Computed values

We ran r2SCAN on SrY$_5$In$_3$ [P6$_3$/mcm, hexagonal] and found that its DOS at E$_F$ is 0.44 per eV per atom. When Sr$_2$Cu$_2$SbP [P-6m2, hexagonal] is calculated with r2SCAN, the DOS at E$_F$ is 0.10 per eV per atom. When Hf$_4$RhGa$_3$ [Pmm2, orthorhombic] is calculated with r2SCAN, the DOS at E$_F$ is 0.52 per eV per atom. We ran r2SCAN on Sc3HfP4 [Cmmm] and found that its DOS at E$_F$ is 0.20 per eV per atom.